Calculated properties

With transition-state theory on HSE06-D3(BJ)//r2SCAN+rVV10, we obtain for the etch step (*Si)(*SiH)SiF2 + HF(g) + H2O(g) → (*SiH)SiF3 + *SiH + H2O(g) (HF breaking the Si-Si back bond, with H2O as the proton's relay; once the site has reacted with 1 HF) on H-covered Si(110) with one adatom bound to each topmost Si (periodic slab with a lateral area of 1.25 nm²) (remark: r2SCAN+rVV10 missed its lab check on barriers) a log10 of the rate constant in s⁻¹ for reaction from the adsorbed state at 25 °C of -4.2, a log10 of the rate constant in s⁻¹ for reaction from the adsorbed state at 250 °C of 2.0 and a log10 of the rate constant in s⁻¹ for reaction from the adsorbed state at 600 °C of 5.1.
With transition-state theory on r2SCAN+rVV10, we obtain for the etch step (*O)3Si(OH) + HF(g) + HF(g) → (*O)2SiF(OH) + *OH + HF(g) (HF breaking the Si-O back bond, with a second HF as the proton's relay) on α-cristobalite SiO2(101) with 4.9 single silanols per nm² (1.63 nm² cell) (remark: this method missed its lab check on barriers) a log10 of the rate constant (s⁻¹) from the adsorbed state at 25 °C of -10.2, a log10 of the rate constant (s⁻¹) from the adsorbed state at 250 °C of -0.6 and a log10 of the rate constant (s⁻¹) from the adsorbed state at 600 °C of 4.4.